Computed values

Task: estimate the r²SCAN result for an isolated [110] nanowire with a diameter of 0.44 nm, made of AlMo3 in Pm-3n (7 atoms per repeat, as Al2Mo5) (remark: not checked against measurements; magnetic here, unlike the bulk, perhaps spuriously).
Answer: excess energy over the bulk crystal (0 K, surplus atoms referred to Al metal) 2.480 eV/atom and excess energy per nominal surface area (0 K, surplus atoms referred to Al metal) 2.88 J/m²

Task: estimate the HSE result for F on C's site next to P on C's site in 4H-SiC in P63mc (4H polytype, charge +1, spin 1/2, on the quasi-cubic site of C and the quasi-cubic site of C, about C1 symmetry, nucleus: F with 1 Si at 1.63 Å, part of the defect, 2.23 Å from the atom with the most spin) (remark: in a test radical the isotropic part was over 25% off the all-electron value).
Answer: principal ¹⁹F hyperfine value (smallest in size) 476 MHz, principal ¹⁹F hyperfine value (middle in size) 481 MHz, principal ¹⁹F hyperfine value (largest in size) 633 MHz and core-polarization part of the isotropic ¹⁹F hyperfine coupling -22.5 MHz

Task: estimate the r²SCAN result for an O atom (bonded to 3 In; to 3 In and 1 Zn without the defect; 2.41 Å from the defect) at an O vacancy with one H 3.6 Å away (charge -1; as H on metal; the missing O was bonded to 1 In, 2 Ga and 1 Zn; the metals nearest to the vacant site are Ga at 1.3 Å, In at 1.7 Å, Zn at 2.7 Å, Ga at 3.1 Å and Zn at 3.3 Å) in amorphous InGaZnO_x (In/Ga/Zn molar ratio 2/1/3) (remark: not checked against measurements; a learned potential made the glass; metals trap two of the electrons, and in HSE06 such forms are almost never as stable as charge +1; without the cell's charged background, about 0.2 eV higher per unit of positive charge; with the core hole its sign may differ).
Answer: initial-state O 1s binding-energy shift (relative to its element's mean in the defect-free film) -0.35 eV and initial-state O 1s binding-energy shift (relative to the same atom without the defect) -0.54 eV

Task: estimate the B3LYP-D4/C-PCM result for intermediate 1 in the cleavage of the Si-Si bond of Si(SiH3)(OH)2-SiH3, a cluster model of silicon, by F⁻ in water (2 further explicit waters, etchant at 1 mol/L, associative path; at this point: adduct).
Answer: Si-Si distance (bond to the leaving group) 2.360 Å, Si-F distance (new bond) 1.825 Å and angle between the new bond and the bond to the leaving group 86 degrees

Q: What does optB88-vdW//rev-vdW-DF2 give for Si3H8* → SiH3SiH2* + SiH3* on Cl-precovered, Si-terminated Mo3Si(110) (8.9 Cl/nm²) (1.35 nm² cell) (remark: not checked against measurements; the layer rearranges into a higher form than its reference, and a lower one may exist)?
A: The reaction energy (each species adsorbed separately) is 1.72 eV.

Task: estimate the PW6B95-D3(BJ)//ωB97X-D3(BJ) result for the gas-phase protolysis Mo(CH2CHCH2)Cp(CO)2 + H2O2 → Mo(OOH)Cp(CO)2 + CH3CHCH2 (remark: the same calculation in ωB97M-V missed its lab check on transition metals' reaction enthalpies).
Answer: reaction enthalpy at 298 K 26.9 kJ/mol

Task: estimate the HSE result for a near-interface Si vacancy in SiO2/Si(111) (8.0 Å into the Si from interface 1, at a site bonded to 4 Si) (remark: one site in one model).
Answer: net spin moment (charge state 0) 0.00 μB and shortest distance across the vacancy, Si-Si (charge state 0) 2.81 Å

Q: What does r2SCAN on r2SCAN+rVV10 geometries give for an N atom (in C6H19N3OTa; bonded to 2 C and Ta; accepting an H bond from O; one of 2 alike) of the adsorbed product of the step O-Ta(NMe2)4* + H2O → O-Ta(NMe2)3(OH)* + HNMe2 (earlier: Ta(NMe2)5 binds at O-H and loses NMe2 as HNMe2) on La2O3(0001) (hexagonal, hydroxylated, 10.0 OH/nm²) (coverage 0.83 per nm²) (remark: one of several forms of this termination; the surface is metastable, as it has a lower form; the product may have lower forms)?
A: The Bader charge of N (ground state) is -1.28 e and the range of the initial-state N 1s shifts over the like atoms (highest less lowest) is 0.12 eV.

Task: estimate the DD-PBE0 on HSE06 geometries result for a complex of substitutional carbon on the silicon site and substitutional titanium on the silicon site in beta-N4Si3 in P6_3/m (charge +1, spin 1/2, about C1 symmetry, nucleus: N with 2 Si at 1.72 Å and 1 Ti at 1.88 Å, 2.77 Å from the atom with the most spin).
Answer: isotropic ¹⁴N hyperfine coupling a 7.26 MHz, axial ¹⁴N hyperfine coupling b (A∥ = a + 2b) 4.28 MHz, quadrupole coupling eQVzz/h of ¹⁴N 0.82 MHz and net spin on the atom (in its Voronoi cell) 0.075 electrons

Task: estimate the r2SCAN molecular dynamics result for the recoil ejection of N from the surface of unsupported ML h-BN (kick along the outward normal to the N atom, which has 3 N-B bonds to the surface and is outermost, 4.06 nm² cell at 0 K, one trajectory after a recoil of 20.66 eV).
Answer: rise of the N (at 3.23 fs) 0.54 Å, rise of the N (at 6.7 fs) 1.07 Å, rise of the N (at 10.05 fs) 1.52 Å, rise of the N (at 15.08 fs) 2.04 Å, rise of the N (at 21.88 fs) 2.57 Å and rise of the N (at 29.51 fs) 3.01 Å

Task: estimate the RPBE result for a lone S ad-atom on Ti(0001) (remark: the same calculation in r2SCAN+rVV10 missed its lab check on barriers).
Answer: hopping diffusion barrier in the easiest direction 0.165 eV

Task: estimate the HSE06 ΔSCF on r2SCAN geometries result for an O atom (of a hydroxyl; neighbours Zn at 2.00 Å (which has 3 O), Zn at 2.10 Å (4 O), Zn at 2.20 Å (5 O); H at 0.990 Å; 0.99 Å from the defect) at interstitial H (charge -1; as a hydroxyl; nearest metals Zn at 2.3 Å, Zn at 2.4 Å, Zn at 2.6 Å, Ga at 2.6 Å and Zn at 2.6 Å) in amorphous Ga-Zn-O with Ga:Zn = 1:5 (remark: a learned potential made the glass; metals trap two of the electrons, and in HSE06 such forms are almost never as stable as charge +1; includes a lasting rearrangement of the glass; without the cell's charged background, about 0.2 eV higher per unit of positive charge).
Answer: core-level O 1s binding-energy shift (relative to its element's mean in the defect-free film) 0.72 eV

Q: What does HSE give for C on Si's site with added H near the interface of nitrided SiO2 on the polar faces of 4H-SiC (0.7 Å into the 4H-SiC from interface 1, the Si face, (0001), of 4H-SiC against nitrided SiO2) (remark: one site in one model)?
A: The net spin moment (charge state -1) is 0.00 μB.

Q: What does PBEsol on r2SCAN geometries give for substitutional yttrium on the aluminum site in Al3Nb in I4/mmm (the lowest of the inequivalent sites) (remark: not checked against measurements)?
A: The solution energy (against bulk Y and bulk Al) is 1.66 eV.

Task: estimate the RPBE//rev-vdW-DF2 result for the reaction AlH3(N(CH3)3)* → AlH3* + N(CH3)3* on Al/Ni-terminated NiAl(110) precovered with 3.0 (EtCp) per nm² (1.64 nm² cell) (remark: the layer rearranges into a higher form than its reference, and a lower one may exist; any barrier to entering the layer is left out; only an estimate, as no saddle converged).
Answer: energy of the transition state relative to the gas-phase reactant 0.89 eV

Task: estimate the r²SCAN result for an O atom (bonded to 5 Zn at 2.01 to 2.20 Å) in amorphous In-Zn-O with In:Zn = 1:2 (defect-free, quenched sample 3) (remark: such values missed their lab check; a learned potential made the glass).
Answer: quadrupole coupling C_Q of ¹⁷O 2.53 MHz and field-gradient asymmetry η 0.42

Task: estimate the ωB97X-D3(BJ) result for the bimolecular gas-phase exchange RhF6 + SiH2I2 → RhF5I + SiH2FI.
Answer: transition-state entropy at 298 K and 1 bar (relative to the separated reactants, quartet path, step 2 of 2) -134.8 J/(mol K) and zero-point contribution to the transition-state enthalpy (relative to the separated reactants, quartet path, step 2 of 2) 0.6 kJ/mol

Q: What does r²SCAN give for an In atom (bonded to 6 O at 2.15 to 2.38 Å) (the lower in coupling of 2 such) in In2O3 in the amorphous phase (defect-free, quenched sample 5) (remark: such values missed their lab check, which had only other elements; a learned potential made the glass)?
A: The quadrupole coupling C_Q of ¹¹⁵In is -173 MHz and the field-gradient asymmetry η is 0.64.

Q: What does r2SCAN+rVV10 give for a polar tetragonal (P4mm) PbZr0.5Ti0.5O3(001) slab between the (001) faces of two short-circuited silver electrodes (16 cation planes thick, ending in (Zr,Ti)O2 below and PbO above, ordered alloy, fcc Ag strained to fit the film, single domain, polarized toward the top interface, planes counted from the interface that the polarization points away from) (remark: not checked against measurements)?
A: The density of states at the Fermi level in cation plane 13 is 0.00069 per eV per cation, the density of states at the Fermi level in cation plane 14 is 0.0023 per eV per cation, the density of states at the Fermi level in cation plane 15 is 0.014 per eV per cation and the density of states at the Fermi level in cation plane 16 is 0.089 per eV per cation.

Task: estimate the DD-r2SCAN result for a complex of substitutional carbon on the oxygen site and hydrogen at an interstitial site in β-Ga2O3 in C2/m (on the O site with 3 Ga neighbours at a mean 1.91 Å, net spin 1 μB at charge 0 and 0 μB at charge -1) (remark: one charge is never the lowest (negative U)).
Answer: mass-weighted displacement ΔQ between the charge states (0/-1) 2.34 amu^½ Å and largest displacement of an atom between the charge states (0/-1) 0.15 Å

Task: estimate the PBEsol on HSE06 geometries result for a complex of substitutional aluminum on the silicon site and substitutional phosphorus on the silicon site in hafnon (HfO4Si) (charge -1, spin 1/2, about C1 symmetry, nucleus: Si with 4 O at 1.62 to 1.63 Å, 5.5 Å from the atom with the most spin) (remark: this charge is never the stable one).
Answer: net spin on the atom (in its Voronoi cell) 0.001 electrons

Q: What does rev-vdW-DF2 give for an ordered monolayer of the alcohol C8H18O (R-OH → RO* + ½ H2, R = octyl) on bare (110)-oriented molybdenum surface (4.09 molecules per nm², 2 per cell) (remark: this kind of calculation missed its lab check; such tilts were far too large)?
A: The mean tilt of the tails from the surface normal is 42 degrees.

Task: estimate the PBEsol on r2SCAN geometries result for silicon diffusing by the vacancy mechanism in Al3Ni2 in P-3m1 (on Ni's site, paired with a vacancy of Ni) (remark: not checked against measurements).
Answer: solute-vacancy binding energy (positive if they attract) 0.22 eV

Task: estimate the rev-vdW-DF2 result for the reaction Al(CH3CH(CH2)CH3)(MeCp)* → Al(CH3CH(CH2)CH3)* + (MeCp)* on Al-terminated D023-ZrAl3(110) (remark: this method missed its lab check; no saddle, as the path falls straight to the products; the top lies below the separated reactants or products).
Answer: energy of the proposed path's top above the adsorbed reactant -0.09 eV